First-principles data

[r²SCAN+rVV10] ScRu2Sb [Fm-3m], (1 1 1) surface: specific surface energy = 2.60 J m⁻²
[r2SCAN] ThNiSi [I41md], (1 0 3) surface, NSP calculation: specific surface energy = 1.62 J m⁻²
[r2SCAN] B2 RhGa [Pm-3m], (1 1 0) surface: specific surface energy = 1.29 J m⁻²
[r2SCAN] La3Sb [Pm-3m], (1 1 1) surface: specific surface energy = 0.76 J m⁻²
[r2SCAN] ZrNiP [P63/mmc], (10-13) surface, NSP calculation: specific surface energy = 2.15 J m⁻²
[r2SCAN] tetragonal Mo2B, (0 0 1) surface: specific surface energy = 3.04 J m⁻²
[r2SCAN] YMgPt2 [Fm-3m], (111) surface: specific surface energy = 1.21 J m⁻²
[r2SCAN] sellaite (MgF2), (1 0 1) surface: specific surface energy = 0.90 J m⁻²